Calculated properties

Within PBE0@PBE, a two-dimensional crystal of β-indium(II) selenide (2 layers) is found to have a VBM depth below vacuum of 6.4 eV. Within rev-vdW-DF2, Ag₂HgSiTe₄(100) (space group I4̄2m) (9.4 Å film) is found to have a VBM depth below vacuum of 5.2 eV. Within RPBE, InAl₂P₂As(112̄0) (space group P3m1) (4.0 Å film) is found to have a VBM depth below vacuum of 5.6 eV. Within PBEsol, GaAl₃P₃As(112̄0) (space group R3m) (5.8 Å film) is found to have a VBM depth below vacuum of 5.5 eV.